Calculated properties

Crystal; Symmetry; Theory; net magnetization [μ_B/atom]
zirconium silicon selenide; P4/nmm, tetragonal; r2SCAN; 0.00